Simulation summary

[HSE06 on r2SCAN geometries] silicon carbide [F-43m], substitutional P on the C site at a perfect screw dislocation, Burgers vector 1/2⟨110⟩, line along ⟨110⟩, core structure: glide set, reconstructed with a double period, one defect per 12.3 Å of line (remark: not checked against measurements): most stable charge state at the dislocation core with the Fermi level at mid-gap = 1 e, thermodynamically stable defect charge state in bulk, midgap Fermi level = 1 e
[r2SCAN+rVV10] rhombohedral antimony(III) telluride [R-3m], interstitial Mn (remark: a lower state may be missing): unpaired electron number in the q = +2 state = 5, on-site magnetic moment of Mn in the +2 charge state, integrated over the PAW sphere = 4.28 μB
[r2SCAN+rVV10] single Ni adatom on 3% biaxially tensile-strained Ta(110) (remark: this method missed its lab check on metal adatoms; the program warned about an electronic state): adsorption energy relative to the free atom (negative = bound) = -4.935 eV
[LAK on r2SCAN geometries] amorphous multicomponent oxide with In, Ga and Zn cations in a mole ratio of 2:1:2, Ga atom (bonded to 4 O; 3.59 Å from the defect) at interstitial H (charge -1; as a hydroxyl; nearest metals In at 2.7 Å, Zn at 2.7 Å, Zn at 2.7 Å, Ga at 2.9 Å and Zn at 3.0 Å) (remark: such values missed their lab check; a learned potential made the glass; metals trap two of the electrons, and in HSE06 such forms are almost never as stable as charge +1; includes a lasting rearrangement of the glass): C_Q(⁷¹Ga) = 9.7 MHz
[r2SCAN on r2SCAN+rVV10 geometries] OH-terminated m-HfO2(-111) (terminal OH: 2.3 nm⁻², bridging OH: 2.3 nm⁻²), C atom (bonded to 3 H and Si; one of 3 alike) of intact adsorbed SiMe3(OH), coverage 0.76 per nm²: ground-state QTAIM charge of C = -0.74 e, q_Bader(C) with the core hole (hole charge included) = -1.39 e, screening electrons gained by the adsorbate with the core hole (Bader count, which overstates charge transfer) = 0.08, highest minus lowest initial-state C 1s core-level shift (CLS) among like atoms = 0.15 eV
[PBEsol ΔSCF on r2SCAN+rVV10 geometries] bare cubic TaN(100), distorted, surface Ta atom (bonded to 5 N, and to F of the adsorbate; 0.7 Å below the adsorbate-free surface's top heavy atom) beside intact adsorbed hexafluorobutadiene, coverage 0.65 per nm² (remark: its lab check passed, but had no case like this; the thin slab distorts; the surface is metastable, as it has a lower form; the slab is probably too thin, so it may be 0.4 eV off; its calibration, in a metal, may not carry over; at best metastable, as a reacted form is lower): Ta 4f7/2 binding energy (referenced to the Fermi level, calibrated to one measured line) = 23.88 eV
[DD-PBE0] single O2 molecule in an interstitial position in amorphous 1:1 Ga-Zn oxide, at a site beside a void where it rests at charge 0 as a triplet O2 molecule, with O bonded to Zn at 2.33 Å, and O bonded to no metal (remark: a learned potential made the glass; not checked against measurements, and a related check on crystals missed; one site in one model; includes a lasting rearrangement of the glass): Ec − ε(−2/0) = 1.67 eV, Ec − ε(−2/−1) = 1.37 eV
[LAK on r2SCAN geometries] amorphous In-Zn oxide (In:Zn = 1:2), In atom (bonded to 5 O; 3.23 Å from the defect) at interstitial H (charge +1; as a hydroxyl; nearest metals Zn at 2.3 Å, In at 2.7 Å, Zn at 2.8 Å, In at 2.9 Å and Zn at 3.0 Å) (remark: such values missed their lab check, which had only other elements; a learned potential made the glass; includes a lasting rearrangement of the glass): C_Q(¹¹⁵In) = 226 MHz
[HSE06 on r2SCAN geometries] amorphous In-Zn-O with In:Zn = 2:1, O atom (bonded to 2 In and 2 Zn; 3.22 Å from the defect) at an O vacancy (charge +2; the missing O was bonded to 2 In and 1 Zn; nearest metals In at 2.1 Å, Zn at 2.4 Å, In at 3.0 Å, Zn at 3.0 Å and In at 3.2 Å) (remark: such values missed their lab check; a learned potential made the glass; includes a lasting rearrangement of the glass; the sign means little, as η is near 1): nuclear quadrupole coupling constant C_Q of ¹⁷O = -1.78 MHz
[r2SCAN+rVV10 on r2SCAN geometries] amorphous SiO2 with 1.4 free OH per nm², one impact of a neutral 5 eV Cl atom, incident along the normal, on a line that passes 0.34 Å from O 0.6 Å below the top and 1.46 Å from Si 1.2 Å below the top, slab at 0 K, at the moment of the greatest force on the projectile (remark: not checked against measurements; one trajectory, not a mean; a learned potential made the glass): relative potential energy (reference: substrate at rest, projectile far from the surface) = 1.56 eV
[ωB97X-D3(BJ)] transition state of the gas-phase ligand exchange TaI5 + Al(N(CH3)2)3 → Ta(N(CH3)2)I4 + Al(N(CH3)2)2I, singlet path, step 2 of 2: imaginary-mode wavenumber (magnitude) = 54 cm-1, net charge of the first reactant fragment from Hirshfeld population analysis = -0.12 e
[CCSD(T)//ωB97X-D3(BJ)] gaseous Zr(NMe2)(OH)3, name: (dimethylamido)trihydroxozirconium (remark: not checked against measurements): vertical ionization potential = 8.14 eV, first adiabatic ionization energy = 7.45 eV
[r²SCAN] Nb4N3 [I4/mmm], Nb-site Os, the lowest of the inequivalent sites: Os Bader charge = 0.22 e, Os site moment, m(Os) = 0 μB, relaxation volume ΔV_rel = -2.8 Å3, closest Os-N contact = 2.11 angstrom
[HSE06 on r2SCAN geometries] amorphous In-Zn-O with In:Zn = 1:1, O atom (bonded to 4 In at 2.05 to 2.35 Å), defect-free, quenched sample 6 (remark: such values missed their lab check; a learned potential made the glass): nuclear quadrupole coupling constant C_Q of ¹⁷O = 2.16 MHz
[r²SCAN] amorphous In-Ga-Zn oxide (In:Ga:Zn = 1:3:6), Zn atom (bonded to 4 O at 1.93 to 2.12 Å), defect-free, quenched sample 8 (remark: such values missed their lab check; a learned potential made the glass): C_Q (e²qQ/h) of ⁶⁷Zn = 20.0 MHz, quadrupole asymmetry parameter η = 0.81
[transition-state theory on RPBE//r2SCAN+rVV10] otherwise clean Ge(111)2×2 with adatoms, reaction H* + H* → H2(g) (recombinative desorption) at an adatom and the nearest rest atom (Ge-H and Sn-H), 1.66 nm² cell (remark: r2SCAN+rVV10 missed its lab check on barriers): log k (base 10, s⁻¹), 300 °C = 4.5, log k (base 10, s⁻¹), 400 °C = 5.8, log k (base 10, s⁻¹), 500 °C = 6.7
[LDA] layered hexagonal (held flat) GaN with Zn on 16.7% of the cation sites and Ti on 16.7% of the cation sites, clamped to the wurtzite phase's (0001) plane at 0% biaxial strain, one quasi-random Ga32Zn8Ti8N48 cell (remark: not checked against measurements): ΔE relative to the wurtzite film = 402.2 meV per formula unit
[r2SCAN-D4/SMD//B3LYP-D4] the aqueous oxidation of the Ge-Ge bond of Ge(OGeH3)3-GeH3 (a cluster model of germanium under its native oxide) by peracetic acid, 3 further explicit waters, etchant at 1 mol/L, multistep oxidation (remark: this method missed its lab check; B3LYP-D4 and ωB97M-V disagree, so the saddle may be misplaced; ωB97M-V's barriers for Ge and SiGe are far above those from measured etch rates): Gibbs free energy barrier at 25 °C (largest rise from the reactants or any preceding minimum) = 68.7 kJ mol⁻¹, log10(k_Eyring/s⁻¹) per bond at 25 °C with 1 mol/L etchant = 0.8
[r²SCAN] pristine Ru(0001), one impact of a neutral 35 eV Ar atom, incident along the normal, aimed at a point 0.1 Å from the highest Ru atom, on a line that passes 0.10 Å from Ru at the top and 1.48 Å from Ru 2.0 Å below the top, slab at 0 K, at the moment of the greatest force on the projectile (remark: not checked against measurements; one trajectory, not a mean): relative potential energy (reference: substrate at rest, projectile far from the surface) = 25.88 eV
[harmonic transition-state theory on RPBE//rev-vdW-DF2] surface reaction SiCl4_ad → SiCl3_ad + Cl_ad on Si-terminated TaSi2(10-12) in the presence of 6.5 coadsorbed I per nm², 1.53 nm² cell (remark: the surface itself rearranges; an adsorbed state may be short-lived; the barrier may be too high, as the path starts above the reactants' lowest state; the layer rearranges into a higher form than its reference, and a lower one may exist; the search may have missed a lower arrangement of the layer; DFT didn't follow the whole path; may be too fast, as any rise to the separated fragments isn't counted; the reactant is unbound in this method, so this means little): log10(k1/s⁻¹), forward step, T = 200 °C = -30.8, log10(k1/s⁻¹), forward step, T = 300 °C = -23.3, log10(k1/s⁻¹), forward step, T = 400 °C = -18.1
[r2SCAN+rVV10] β-Si3N4(0001) with 6.0 NH2 and 6.0 NH per nm², gain peak (mostly the N-H stretch of hydrogen-bonded NH2 bonded to Si; the lower in wavenumber of 2 such) in the infrared difference spectrum (after less before, reacting groups only, field normal to the surface, 20 cm-1 line width) of the step N-HfCl(NH2)2* + NH3 → N-Hf(NH2)3* + HCl (earlier: HfCl4 binds at N-H and loses Cl as HCl, then NH3 replaces the grafted group's Cl with NH2, releasing HCl (twice)), 1.5 nm² cell (remark: not checked against measurements; the product may have lower forms): gain in integrated IR intensity per cell, taken as that of one line of matching height = 100 km/mol
[RPBE//r2SCAN+rVV10] LaF3(0001), reaction La(OiPr)2* + F* + iPrOH(g) → La(OiPr)3* + HF(g) at a top La atom (originally bonded to 9 F), 1.33 nm² cell (remark: not checked against measurements): reaction energy of the ligand's uptake = 1.22 eV
[HSE06 ΔSCF on r2SCAN geometries] amorphous In-Ga-Zn oxide (In:Ga:Zn = 1:4:1), O atom (neighbours Ga at 1.95 Å (which has 4 O), Ga at 2.02 Å (5 O), Zn at 2.03 Å (4 O), Ga at 2.09 Å (5 O); 2.08 Å from the defect) at an O vacancy holding one H (charge -1; as H on metal; the missing O was bonded to 1 In, 1 Ga and 2 Zn; nearest metals Zn at 1.9 Å, Zn at 2.0 Å, Ga at 2.2 Å, In at 2.2 Å and Ga at 3.4 Å) (remark: not checked against measurements; a learned potential made the glass; metals trap two of the electrons, and in HSE06 such forms are almost never as stable as charge +1; includes a lasting rearrangement of the glass; without the cell's charged background, about 0.2 eV higher per unit of positive charge): O 1s binding energy relative to the average for oxygen in the defect-free film = 0.94 eV
[LAK on r2SCAN geometries] rutile-phase GeO2 (space group P42/mnm) with 4.17% of the Ge atoms replaced by Ce (1.5×10²¹ cm⁻³), periodic array of neutral dopants, at the undoped r2SCAN lattice, site symmetry mmm, no spin-orbit coupling (remark: the same calculation in HSE06 missed its lab check; another form is close in energy, and other methods may prefer it; other states lie between the host-like edges): calculated doping-induced change in the separation of the host-like conduction and valence band edges = 0.268 eV
[rev-vdW-DF2] Si3H8(ads) → SiH3SiH2(ads) + SiH3(ads) on NiSi2(111) (Si termination, Ni precoverage 15.6 nm⁻²), 1.15 nm² cell (remark: this method missed its lab check on clean surfaces' barriers; the barrier may be far too high, as the path may not begin at the reactant's lowest pose; the saddle is mainly another motion than the bond's breaking): reverse activation energy relative to the separately adsorbed products = 1.75 eV, ETS − E(gas-phase reactant) = -2.57 eV
[RPBE] P substituting for Si at the coincidence interface of Si-terminated NiSi2(111) with Si-terminated 3C-SiC(111), one solute atom per 1.13 nm², matched at 9:13 surface cells, rotated by 13.9°, SiC strained by 2.9% and 2.9% (remark: not checked against measurements; an idealized interface, with no sites tried inside the SiC): energy change on moving the solute from a substitutional site in bulk NiSi2 to the most stable segregation site = -0.61 eV
[rev-vdW-DF2 on r2SCAN+rVV10 geometries] a-La2O3, reaction La-O + NH3 → La-NH2 + H-O of one molecule with one La-O bond, at one 2.46 Å bond picked as typical, with the attacked La bonded to 7 O, and the leaving O to 4 La at angles of 104°, 106° and 135° to the bond (remark: not checked against measurements; a learned potential made the glass; other bonds change too; the search is unsure in glasses with a metal; includes a lasting rearrangement of the glass): pre-reaction complex (PRC) formation energy from the free gas molecule and the empty glass host = -0.30 eV
[ωB97M-V/C-PCM//B3LYP-D4] TiF3-NH2 + HF2⁻ reaction in water (Ti–N cleavage, cluster model of an oxidized Ti nitride surface), 3 further explicit waters, etchant at 1 mol/L, a path on which the metal first binds the new group (remark: this method missed its lab check; includes the metal's uptake of water; the metal may hold too few waters): free energy of the pre-reaction complex with respect to the isolated reactants at 25 °C = -112.2 kJ mol⁻¹, relative Gibbs energy of TS1 (Ti-F formation, 25 °C, separated reactants taken as zero) = -73.0 kJ mol⁻¹, Gibbs energy with respect to the infinitely separated reactants of the intermediate with the bond intact and a new group other than water coordinated to the metal at 25 °C = -135.5 kJ mol⁻¹, Gibbs free energy of TS2 (Ti–N bond cleavage) relative to the separated reactants at 25 °C = -88.1 kJ mol⁻¹, ΔGPC relative to isolated reactants (T = 25 °C) = -163.5 kJ mol⁻¹
[r2SCAN-D4/SMD//B3LYP-D4 with no outer waters] aqueous conversion of [Pt(CH3N5)(OH)4(H2O)] (octahedral, singlet, ligand bound by 1 ring N, protonated at ring N) to [Pt(CH2N5)(OH)3(H2O)2] (octahedral, singlet, ligand bound by 1 ring N), balanced by liquid water; ligand, in any protonation state: 5-aminotetrazolate (remark: not checked against measurements): standard Gibbs free energy change at 25 °C = 9.9 kJ mol⁻¹
[HSE06 ΔSCF on r2SCAN+rVV10 geometries] clean wurtzite ZnO(10-10), C atom (in C2H6N; bonded to 3 H and N; C-N 1.42 Å) of the adsorbed product of the step Hf(NMe2)4 → Hf(NMe2)3* + NMe2*, coverage 0.75 per nm² (remark: not checked against measurements; the product may have lower forms): C 1s binding-energy shift relative to gas-phase Hf(NMe2)4 (C bonded to 3 H and N), averaged over 8 atoms of this kind = -0.56 eV
[PBE0-D3(BJ) on r2SCAN+rVV10 geometries] H-containing amorphous SiBCN (8 at.% H, simulated as Si28B24N54C8H10), reaction B-N + CH3OH → B-OCH3 + H-N of one molecule with one B-N bond, at one 1.44 Å bond picked as typical, with the attacked B bonded to 2 N and 1 C, and the leaving N to 2 B and 1 Si at angles of 117° and 121° to the bond (remark: not checked against measurements; the glass is a bond-switching model; other bonds change too; this glass's gap and easiest reactions may be those of defects; counted from a lower form of the glass): pre-reaction complex (PRC) formation energy from the free gas molecule and the empty glass host = -0.62 eV
[HSE06 ΔSCF on r2SCAN geometries] amorphous In-Ga-Zn oxide (In:Ga:Zn = 1:1:4), In atom (with a share of the trapped electrons; neighbours O at 2.18, 2.22, 2.37 and 2.41 Å; nearest metal Zn at 2.70 Å; 1.45 Å from the defect) at an O vacancy with one H 3.0 Å away (charge -1; as H on metal; the missing O was bonded to 1 In and 2 Zn; the metals nearest to the vacant site are In at 1.5 Å, Zn at 1.7 Å, Zn at 2.6 Å, Ga at 3.1 Å and Zn at 3.1 Å) (remark: not checked against measurements; a learned potential made the glass; metals trap two of the electrons, and in HSE06 such forms are almost never as stable as charge +1; without the cell's charged background, about 0.2 eV higher per unit of positive charge): In 3d binding energy relative to the average for indium in the defect-free film = -0.26 eV